Calculated properties

SnAuCa in Imm2, No. 44, (031) slab by DFT-r2SCAN => γ$_{surf}$ 0.80 J/m2
Mg2InTaO6 in R3, (01-15) surface by DFT-r2SCAN (remark: may be polar) => γ$_{surf}$ 1.60 J/m2
CaBa$_{2}$As$_{2}$ in Ibam, No. 72, (211) slab by r²SCAN+rVV10 => γ$_{surf}$ 0.67 J/m2
Zn$_{2}$Ag$_{4}$Y in I4/mmm, No. 139, (211) slab by DFT-r2SCAN => γ$_{surf}$ 1.08 J/m2